amorphous InGaO_x (In/Ga = 1/5), O atom (bonded to 2 In and 2 Ga; 3.56 Å from the defect) at interstitial H (charge +1; as a hydroxyl; nearest metals Ga at 2.3 Å, Ga at 2.5 Å, Ga at 2.7 Å, In at 2.9 Å and In at 3.1 Å)
functional: HSE06 on r²SCAN geometries
remark: such values missed their lab check; a learned potential made the glass
quadrupole coupling C_Q of ¹⁷O: 2.82 MHz

amorphous GaZnO_x (Ga/Zn = 2/1), O atom (bonded to 2 Ga and 1 Zn; 2.68 Å from the defect) at an O vacancy with two H 3.4 and 5.8 Å away (charge +2; as one H on metal and a hydroxyl; the missing O was bonded to 2 Ga and 1 Zn; the metals nearest to the vacant site are Ga at 1.7 Å, Ga at 2.0 Å, Zn at 2.2 Å, Ga at 3.3 Å and Zn at 3.4 Å)
functional: HSE06 on r²SCAN geometries
remark: such values missed their lab check; a learned potential made the glass; includes a lasting rearrangement of the glass
quadrupole coupling C_Q of ¹⁷O: -5.09 MHz

amorphous GaZnO_x (Ga/Zn = 5/1), O atom (bonded to 3 Ga at 1.84 to 2.03 Å) (the lower in coupling of 2 such), defect-free, quenched sample 4
functional: LAK on r²SCAN geometries
remark: such values missed their lab check; a learned potential made the glass; the sign means little, as η is near 1
quadrupole coupling C_Q of ¹⁷O: -4.07 MHz

amorphous mixed oxide of indium, gallium and zinc in the atomic proportions 1:4:1, O atom (bonded to 1 In and 2 Ga at 1.81 to 2.18 Å), defect-free, quenched sample 6
functional: LAK on r²SCAN geometries
remark: such values missed their lab check; a learned potential made the glass
quadrupole coupling C_Q of ¹⁷O: 5.07 MHz

amorphous mixed oxide of indium, gallium and zinc in the atomic proportions 3:2:1, O atom (neighbours Ga at 1.85 Å (which has 4 O), Ga at 2.00 Å (4 O), In at 2.21 Å (6 O), In at 2.32 Å (5 O); 3.21 Å from the defect) at interstitial H (charge -1; as H on metal; nearest metals In at 1.8 Å, In at 1.9 Å, Ga at 2.9 Å, Ga at 3.0 Å and Ga at 3.1 Å)
functional: r2SCAN meta-GGA
remark: such values missed their lab check; a learned potential made the glass; usually not the lowest form at this charge; includes a lasting rearrangement of the glass
quadrupole coupling C_Q of ¹⁷O: -2.50 MHz
field-gradient asymmetry η: 0.37